crystal & symmetry & system & functional & remark & enthalpy of formation [eV atom⁻¹] \\
\hline
La2Rh3Ge & R-3m & - & PET-OMat-S (machine-learned potential) & - & -0.83 \\
tetragonal SrPdRuGe2 & #119 & - & r²SCAN & - & -0.65 \\
rhombohedral AuRhS2 & #166 & - & SCAN & doubtful: it includes the strain energy of another functional's geometry & -0.52 \\
tetragonal Zr2Co2BiSb & #115 & 2:2 superlattice & vdW-DF2 & - & -0.46 \\
cubic Na2RuZnC6N6 & #225 & - & rSCAN & doubtful: it includes the strain energy of another functional's geometry & -0.08 \\
trigonal Ti6N & #162 & - & SCAN & - & -0.63 \\
rhombohedral Mg2GaBiO6 & #146 & - & SevenNet-l3i5 (machine-learned potential) & - & -1.82 \\
tetragonal Ba2TiS2Te2 & #139 & - & LDA & doubtful: it includes the strain energy of another functional's geometry & -1.70 \\
Ga4BSb5 & Imm2 & - & r2SCAN+rVV10 & - & -0.04 \\
monoclinic Na6Al2As3P & #8 & - & vdW-DF-C09 & - & -0.54 \\
orthorhombic Ca2GaAl & #63 & - & LDA & - & -0.42 \\
Li2AgSn & Fm-3m & - & HSE06 & - & -0.30 \\
ScAg2Ga2 & I4/mmm & - & GGA-PBEsol & - & -0.26 \\
cubic Ti2WRu & #225 & - & MS-B86bl & - & -0.30 \\
TaNbAsN & Pc & - & r²SCAN & - & -0.68 \\
ZnY3N & Pmmm & - & r²SCAN & - & -0.82 \\
hexagonal Au5In & #187 & - & PET-MAD-S 1.6 (machine-learned potential) & - & 0.02 \\
Sr2ZrTiO6 & Pm & - & GGA-PBEsol & - & -3.21 \\
tetragonal Ga4GeSb2Te & #121 & - & MS0 & - & -0.15 \\
monoclinic VZnBr4 & #12 & - & LDA & not the ground state; doubtful: it includes the strain energy of another functional's geometry & -1.03 \\
tetragonal TaVGe & #129 & - & HSE06 & - & -0.53 \\
TiV2SiC4 & Pmm2 & - & GGA-PBEsol & - & 0.06 \\
tetragonal SrZnSi3 & #107 & - & r²SCAN & - & -0.17 \\
cubic NbRhSi & #216 & - & GGA-PBEsol & - & -0.67 \\
In4PSb3 & P-4m2 & - & PET-OMat-S+D3(BJ) (machine-learned potential) & - & -0.04 \\
orthorhombic Ca2Zn4Al3Ga & #21 & - & GGA-PBEsol & - & -0.31 \\
monoclinic CuHg2GaSe3S & #8 & - & r2SCAN+SOC & - & -0.43 \\
tetragonal LaPt3P & #99 & - & GGA-PBEsol & - & -1.05 \\
trigonal W3TaSi2C6 & #156 & - & GGA-PBEsol & - & 0.32 \\
hexagonal ZrC2 & #191 & - & rSCAN & - & 0.66 \\
orthorhombic MgGeZn2O4 & #25 & - & MACE-MPA-0 (machine-learned potential) & - & -1.70 \\
trigonal MgCdHg2Se4 & #156 & - & r²SCAN & - & -0.68 \\